Simulation summary

PBE0-D3(BJ) on r2SCAN+rVV10 geometries gives the reaction Se-Se + H2S → Se-SH + H-Se of one molecule with one Se-Se bond in GeSe<sub>2</sub> (amorphous) (reacting bond 2.34 Å long, chosen for a low transition-state energy, attacked atom Se bonded to 1 Se and 1 Ge, leaving atom Se bonded to 1 Se and 1 Ge, angle 102° to the bond) (remark: not checked against measurements; a learned potential made the glass) an E(pre-reaction complex) − E(empty glass) − E(free molecule) of -0.35 eV.